Simulation summary

DFT-HSE06 predicts that substitutional S on the O site in monoclinic hafnium oxide in P21/c, No. 14 (3-fold Hf-coordinated O site, mean distance 2.08 Å, total magnetic moment 0 μB for q = +6 and 1 μB for q = +5, metastable configuration for q = +6) (remark: it has rearranged away from the named sites; the same atoms are lower as another defect; one charge is never the lowest (negative U); an unsure charge correction) has a mass-weighted structural difference ΔQ = (Σ m_i ΔR_i²)^½ between charge states +6 and +5 of 5.79 amu^½ Å and a maximum ionic displacement between the +6 and +5 charge states of 0.78 Å.
HISS predicts that the Ni–B complex (Ni_i–B_Si) in c-silicon (total magnetic moment 1 μB for q = 0 and 0 μB for q = -1) has a mass-weighted structural difference ΔQ = (Σ m_i ΔR_i²)^½ between charge states 0 and -1 of 2.04 amu^½ Å and a maximum ionic displacement between the 0 and -1 charge states of 0.21 Å.
DFT-HSE06 predicts that substitutional Ni on the Si site in 4H-silicon carbide (at the h site of Si, total magnetic moment 3 μ_B for q = -1 and 2 μ_B for q = -2) has a mass-weighted structural difference ΔQ = (Σ m_i ΔR_i²)^½ between charge states -1 and -2 of 0.67 amu^½ Å and a maximum ionic displacement between the -1 and -2 charge states of 0.09 Å.
HISS predicts that interstitial N in alpha-quartz SiO2 in P3221 (net spin 1 μB at charge -2 and 0 μB at charge -3, in a metastable form at charge -2) (remark: one charge is never the lowest (negative U); an unsure charge correction) has a mass-weighted structural difference ΔQ = (Σ m_i ΔR_i²)^½ between charge states -2 and -3 of 9.00 amu^½ Å and a maximum ionic displacement between the -2 and -3 charge states of 0.73 Å.